HISS run on normal Si-Si bond near the interface between nitrided SiO2 and Si(001), 1.2 Å from interface 1 on the Si side (remark: one site in one model; shallow levels aren't counted) finished: stable charge across the gap of Si = 0.00 e
HSE06 on r2SCAN geometries run on melt-quenched amorphous InGaZnO4 (quench rate 270 K/ps), Zn atom (bonded to 5 O; 3.45 Å from the defect) at an O vacancy holding one H (charge -1; as H on metal; the missing O was bonded to 2 In and 2 Ga; nearest metals Ga at 1.8 Å, Ga at 2.3 Å, In at 2.5 Å, Zn at 3.4 Å and In at 3.5 Å) (remark: such values missed their lab check; a learned potential made the glass; the structure isn't a minimum in HSE06; it may ionize in a larger cell; metals trap two of the electrons, and in HSE06 such forms are almost never as stable as charge +1; includes a lasting rearrangement of the glass) finished: quadrupole coupling C_Q of ⁶⁷Zn = 24.8 MHz